r²SCAN gives a neutral O vacancy (site 2 of 3) in Sr2HfSnO6 (space group P21/c) (40-atom cell, from the pure elements) a defect formation enthalpy ΔHf of 5.20 eV.
r²SCAN gives neutral antisite Ti on the Nb sublattice (TiNb) in orthorhombic TiNbWRu (space group Pmmm) (32-atom supercell, elemental reference states) a defect formation enthalpy ΔHf of -0.23 eV.
r²SCAN predicts that a neutral vacancy on the Al sublattice (VAl) (site 3 of 3) in trigonal InAl3As4 (space group P3m1) (32-atom supercell, elemental reference states) has a defect formation enthalpy ΔHf of 4.22 eV.
r²SCAN predicts that neutral O in an interstitial position (O_i) in hexagonal Y8CoIn3 (space group P6_3mc) (24-atom supercell, elemental reference states) has a defect formation enthalpy ΔHf of -4.38 eV.
r²SCAN predicts that a neutral Y-on-Ra antisite in Ra2YOsO6 (space group I4/mmm, tetragonal) (40-atom cell, μi = μi(pure element)) (remark: not the ground state) has a defect formation enthalpy ΔHf of 0.78 eV.
GGA-PBEsol gives a neutral vacancy on the S sublattice (VS) (site 5 of 10) in trigonal Hf3ZrTaS10 (space group P3m1) (45-atom supercell, elemental reference states) (remark: doubtful: it includes the strain energy of another functional's geometry) a defect formation enthalpy ΔHf of 3.15 eV.
PET-OMAD-S (machine-learned potential) gives a neutral vacancy on the Pt sublattice (VPt) (site 3 of 5) in tetragonal NbMoPt14 (space group P4/mmm) (32-atom supercell, elemental reference states) a defect formation enthalpy ΔHf of 1.96 eV.
MS0 gives the neutral Pt self-interstitial (Pt_i) in rhombohedral Sr2Pt3Sn (space group R-3m) (24-atom supercell, elemental reference states) (remark: doubtful: it includes the strain energy of another functional's geometry) a defect formation enthalpy ΔHf of 3.28 eV.
GGA-PBEsol gives neutral antisite As on the Se sublattice (AsSe) (next to 3 As and 3 Bi) in a sheet of BiAsSe3 (45-atom supercell, elemental reference states) a defect formation enthalpy ΔHf of 1.38 eV.
SevenNet-0 (machine-learned potential) predicts that a neutral vacancy on the Rh sublattice (VRh) in cubic RhZnSb (space group F-43m) (24-atom supercell, elemental reference states) has a defect formation enthalpy ΔHf of 1.18 eV.
SOGGA gives a neutral Pt-on-Ni antisite in Pt2NiCu5 (space group Pbam) (32-atom cell, from the pure elements) (remark: doubtful: it includes the strain energy of another functional's geometry) a defect formation enthalpy ΔHf of -0.20 eV.
optB88-vdW gives a neutral vacancy on the Au sublattice (VAu) in orthorhombic Pd5Au2Ag (space group Pbam) (32-atom supercell, elemental reference states) (remark: doubtful: it includes the strain energy of another functional's geometry) a defect formation enthalpy ΔHf of 1.39 eV.
vdW-DF-cx predicts that a neutral Co-on-Sb antisite (next to 2 Co) in Co3AuSb12 (space group R-3) (32-atom cell, from the pure elements) (remark: doubtful: it includes the strain energy of another functional's geometry) has a defect formation enthalpy ΔHf of 2.31 eV.
LDA gives a neutral vacancy on the Mg sublattice (VMg) (9-fold site) in orthorhombic MgCuAs (space group Pnma) (48-atom supercell, elemental reference states) (remark: doubtful: it includes the strain energy of another functional's geometry) a defect formation enthalpy ΔHf of 1.24 eV.
r²SCAN predicts that a neutral S vacancy (4-fold site) in V4PS8 (space group F-43m) (26-atom cell, from the pure elements) (remark: doubtful: it includes the strain energy of another functional's geometry) has a defect formation enthalpy ΔHf of 1.34 eV.
GGA-PBEsol gives a neutral Cu-on-Ta antisite in TaCu3Zn2 (space group P4/mmm) (24-atom cell, from the pure elements) (remark: doubtful) a defect formation enthalpy ΔHf of 0.88 eV.